α-YAl3
functional: PBEsol
electronic density of states near the Fermi level (within about 0.2 eV): 0.342 states/eV per atom

ordered Hf0.5Zr0.5C (R-3m), (10-10) facet, film 4.7 angstroms in thickness
functional: r²SCAN
electronic density of states near the Fermi level (within about 0.2 eV): 0.825 states/eV per atom

ordered Zr0.5Ti0.5N (P-6m2), (11-20) facet, film 9.2 angstroms in thickness
functional: PBEsol
electronic density of states near the Fermi level (within about 0.2 eV): 0.545 states/eV per atom

WMoGeSi3 (P4mm), (110) facet, film 6.8 angstroms in thickness
functional: PBEsol
electronic density of states near the Fermi level (within about 0.2 eV): 0.647 states/eV per atom

Bh CoPt
functional: PBEsol
electronic density of states near the Fermi level (within about 0.2 eV): 0.993 states/eV per atom
mean magnitude of the group velocity on the Fermi surface: 3.667 10⁵ m/s
spin polarization ratio near the Fermi energy: -64.10 %
Voigt–Reuss–Hill shear modulus: 108.8 GPa
isotropic Young's modulus in the Voigt–Reuss–Hill (VRH) scheme: 285.9 GPa
C11: 425.2 GPa
measured: CoPt (phase not stated): Young's modulus = 196.13 GPa (tempered after quenching, partly ordered)

CuO (P42/mmc), (101) surface, 12.6 Å film
functional: PBE
electronic density of states near the Fermi level (within about 0.2 eV): 0.604 states/eV per atom

PdNiGaAs (Pmn21), (010) facet, film 5.6 angstroms in thickness
functional: LDA
remark: doubtful
electronic density of states near the Fermi level (within about 0.2 eV): 0.474 states/eV per atom

Hf2VS4Se2 (Cm)
functional: PBE+D3(BJ)
electronic density of states near the Fermi level (within about 0.2 eV): 0.477 states/eV per atom
spin polarization ratio near the Fermi energy: 83.38 %
maximum atom-resolved spin moment: 1.085 μ_B

NbWS4 (Cm), sheet, 1 layer
functional: rev-vdW-DF2
electronic density of states near the Fermi level (within about 0.2 eV): 0.463 states/eV per atom

CoPtGeSi (P21)
functional: MS2
electronic density of states near the Fermi level (within about 0.2 eV): 0.495 states/eV per atom

Ti2N (R-3m), (11-20) facet, film 7.5 angstroms in thickness
functional: PBEsol
electronic density of states near the Fermi level (within about 0.2 eV): 0.987 states/eV per atom

RuOCl2 (Immm), free-standing 2D crystal, 3 monolayers
functional: PBE+D3(BJ)
electronic density of states near the Fermi level (within about 0.2 eV): 0.253 states/eV per atom